## Si2ON2 [Cmc21], Bi incorporated on the Si sublattice, μi = μi(pure element) for every species
HSE06 results
remark: not checked against measurements
formation energy with the Fermi level at midgap: 7.57 eV
lowest-formation-energy charge state at midgap: -1 e
charge-state +1 formation energy (EF at the VB maximum): 6.43 eV
charge-state 0 formation energy (EF at the VB maximum): 8.38 eV
charge-state -1 formation energy (EF at the VB maximum): 10.87 eV
charge-state -3 formation energy (EF at the VB maximum): 22.31 eV